compound  space group  system  method  remark  result
SrFe2P2  I4/mmm  (101) surface, 10.7 Å film  DFT (r2SCAN)  doubtful  density of electronic states g(E) within roughly 0.2 eV on either side of the Fermi level 0.413 states/eV per atom; DOS spin polarization near EF -16.28 %; largest local magnetic moment (spin contribution) 2.110 μB
tetragonal PtAg3  I4/mmm, tetragonal  (100) face, 4.0 Å thick film  DFT (r2SCAN)  -  density of electronic states g(E) within roughly 0.2 eV on either side of the Fermi level 0.408 states/eV per atom